Simulation summary

With r2SCAN+rVV10, we obtain for a surface Ga atom (bonded to 3 N, and to O of the adsorbate; 1.8 Å below the adsorbate-free surface's top heavy atom) beside reacted atomic O (turned into H2NO (with NH2 from the slab, on Ga)) on GaN(10-10) slab with each top Ga terminated by a single NH₂ and each top N by a single H (coverage 1.01 per nm²) (remark: other products may be lower) a shortest bond length Ga-N of 1.93 Å, a longest bond length Ga-N of 1.94 Å and a bond length Ga-O (to the adsorbate) of 1.85 Å.